{"formula": "the reaction Ru(cod)(CO)3* → Ru(cod)(CO)2* + CO* on Ru(0001) precovered with 10.1 H per nm²", "case": "1.59 nm² cell, cod: 1,5-cyclooctadiene", "xc": "optB88-vdW//rev-vdW-DF2", "remark": "the same calculation in rev-vdW-DF2 missed its lab check on clean surfaces' barriers; a bond is so stretched that an adsorbate may be little more than its pieces; a ligand is bound by another atom than usual; the search may have missed a lower arrangement of the layer", "energy barrier for the surface reaction from the adsorbed initial state [eV]": 0.03}
{"formula": "alpha-Al2O3", "sg": "R-3c", "case": "Ir on Al's site, charge -1, spin 1/2, about C1 symmetry, nucleus: O with 4 Al at 1.80 to 2.02 Å, 4.3 Å from the atom with the most spin", "xc": "DD-PBE0 on HSE06 geometries", "remark": "the sign means little, as η is near 1", "eQV_zz/h at the ¹⁷O nucleus [MHz]": -2.22}